Computed values

Ia-3 Ho2O3(110) on F-43m GaP(110); r²SCAN+rVV10 with HSE06 band edges (remark: 4f levels left out); VBO (film − the substrate): -2.86 eV; CBO (film − the substrate): 0.460 eV